DFT results

## FeGaO3 in P63/mmc
LDA results
remark: not the ground state
calculated bandgap energy: 0.0 eV
observed: FeGaO3 (Pna21): band gap = 2.3 eV (approximate value)

## MgAg2In in Fm-3m, No. 225
HSE06 results
calculated bandgap energy: 0.0 eV

## Ca2SrCl6 in P-62m, No. 189, same cell size and shape as Ca2SrBr6
Hartree-Fock results
calculated bandgap energy: 12.0 eV

## HfTi4ZrN6 in P4/mmm, No. 123
optB88-vdW results
calculated bandgap energy: 0.0 eV